{"formula": "strontium bismuth oxide SrBiO3", "case": "thin (11-20)-oriented layer, about 12 Å thick (on the ordered crystal's own axes)", "xc": "MS-B86bl", "theoretical electronic band gap [eV]": 1.05}
{"formula": "V4Ni2P3", "sg": "Amm2", "case": "(010) surface, 5.2 Å film", "xc": "r2SCAN", "remark": "doubtful", "electronic DOS in a window of about ±0.2 eV centered on the Fermi energy [states/eV per atom]": 0.606, "spin polarization near the Fermi level [%]": 30.83, "largest local magnetic moment (spin contribution) [Bohr magnetons]": 1.897}
{"formula": "CdSnPAs", "sg": "I2_12_12_1", "case": "Se substituting for As, 1 in 8", "xc": "r2SCAN", "lattice parameter a [Å]": 5.991, "cell length b [Å]": 6.083, "unit cell dimension c [Å]": 11.92, "average distance from the dopant site to its 4 nearest neighbors [Å]": 2.730, "per-atom volume change ΔV/V_0 [%]": 0.966}
{"formula": "BaIn2Te4", "sg": "P4/nbm", "case": "neutral Te vacancy, 28-atom cell, from the pure elements", "xc": "r2SCAN", "formation energy E_f [eV]": 2.02}
{"formula": "Nb5W3", "sg": "Cmmm", "xc": "rMS-RPBEl", "electronic DOS in a window of about ±0.4 eV centered on the Fermi energy [states/eV per atom]": 0.906}
{"formula": "Mg2Rh", "sg": "P-62m", "case": "(10-10) surface, 6.5 Å film", "xc": "rev-vdW-DF2", "remark": "doubtful: it includes the strain energy of another functional's geometry", "specific surface energy [J m⁻²]": 1.40}
{"formula": "Ta5Co", "sg": "Cmmm", "case": "(010) surface, 6.6 Å film", "xc": "PBEsol", "specific surface energy [J m⁻²]": 2.79}
{"formula": "sodium lithium lead sulfide NaLiPb2S3", "sg": "Cm", "xc": "LDA", "m_h* (harmonic average over directions) [mₑ]": 1.191}
{"formula": "Mg3Ni2Ga intermetallic", "sg": "Fd-3m", "case": "neutral missing Ga atom, 24-atom cell, from the pure elements", "xc": "LDA", "remark": "doubtful: it includes the strain energy of another functional's geometry", "formation energy E_f [eV]": 2.99}
{"formula": "magnesium zinc molybdenum nitride MgZnMo2N4", "sg": "P-3m1", "case": "O substituting for N (next to 3 Mg and 3 Mo), 1 in 16", "xc": "r2SCAN+rVV10", "substitution energy [eV]": -1.06}
{"formula": "CsHO", "sg": "Pnma", "case": "(010) surface, 8.6 Å film", "xc": "HSE06", "theoretical electronic band gap [eV]": 3.52}
{"formula": "MnFe3Al4 intermetallic", "sg": "P4/mmm", "case": "Co substituting for Fe (site 2 of 2), 1 in 12", "xc": "r2SCAN", "remark": "doubtful: the cells may be in different spin or electronic states, so their differences needn't come from the stated change", "lattice parameter a [Å]": 2.861, "unit cell dimension c [Å]": 12.21, "average distance from the dopant site to its 8 nearest neighbors [Å]": 2.457, "per-atom volume change ΔV/V_0 [%]": 1.779}